Computed values

Within DFT-PBE, AlTiN2 in P3m1 is found to have a mean density of states in a window of roughly ±0.2 eV centred on E_F of 0.214 states/eV per atom.
WNbC in P3m1 (under uniaxial strain of +1% in the [11-20] direction, other dimensions fixed) was studied in DFT-r2SCAN, where its mean density of states in a window of roughly ±0.2 eV centred on E_F equals 0.345 states/eV per atom and its average electron speed at the Fermi level equals 6.590 10⁵ m/s.
Within rev-vdW-DF2, TaPt2Te6 in C2/m (at 3 GPa) is found to have a mean density of states in a window of roughly ±0.2 eV centred on E_F of 0.507 states/eV per atom.
Ni2Ti2TaSi3 in Pm (in the HfTi2Ni2Si3 lattice) was studied in vdW-DF, where its mean density of states in a window of roughly ±0.2 eV centred on E_F equals 0.982 states/eV per atom.
Within DFT-r2SCAN, Ti2SiGe in Pmmm (uniaxial strain ∥ [100]: -0.8%) is found to have a mean density of states in a window of roughly ±0.2 eV centred on E_F of 0.522 states/eV per atom.
Pt2Pd4Si3 in Amm2 was studied in r2SCAN+rVV10, where its mean density of states in a window of roughly ±0.2 eV centred on E_F equals 0.192 states/eV per atom.
A sheet of copper(II) telluride (CuTe) was studied in DFT-PBEsol, where its mean density of states in a window of roughly ±0.2 eV centred on E_F equals 0.319 states/eV per atom.
purple plague (AuAl2) in Fm-3m was studied in DFT-PBE, where its mean density of states in a window of roughly ±0.2 eV centred on E_F equals 0.294 states/eV per atom and its average electron speed at the Fermi level equals 11.25 10⁵ m/s.
Within optB88-vdW, Al3Cu in C2/m is found to have a mean density of states in a window of roughly ±0.2 eV centred on E_F of 0.334 states/eV per atom and an average electron speed at the Fermi level of 11.34 10⁵ m/s.
AgAuMg2 in Fm-3m (-3% (111) biaxial strain) was studied in DFT-PBE, where its mean density of states in a window of roughly ±0.2 eV centred on E_F equals 0.271 states/eV per atom, its average electron speed at the Fermi level equals 12.57 10⁵ m/s and its mean in-plane stress σ_∥ (positive = tensile) equals -5.301 GPa.
Within revPBE, Al2YGe2 in P-3m1 is found to have a mean density of states in a window of roughly ±0.2 eV centred on E_F of 0.314 states/eV per atom.
InBSb2 in P-4m2 (+1% (100) biaxial strain) was studied in DFT-PBEsol, where its mean density of states in a window of roughly ±0.2 eV centred on E_F equals 0.150 states/eV per atom, its average electron speed at the Fermi level equals 4.475 10⁵ m/s, its strain energy equals 1.566 meV/atom and its mean in-plane stress σ_∥ (positive = tensile) equals 0.913 GPa.